DFT results

product complex of the gas-phase protolysis RhCp(CO)2 + N2H4 → Rh(NH2NH)(CO)2 + CpH, singlet | ωB97X-D3(BJ) | H–C separation for the bond created by the reaction: 1.11 angstrom | Mayer bond order for the hydrogen–carbon bond established in the course of the reaction: 0.89
product complex of the gas-phase silylation Pt(MeCp)(CH3)3 + SiH4 → Pt(SiH3)(CH3)3 + MeCpH, singlet; MeCpH: 1-methylcyclopentadiene | ωB97X-D3(BJ) | H–C separation for the bond created by the reaction: 1.10 angstrom | Mayer bond order for the hydrogen–carbon bond established in the course of the reaction: 0.92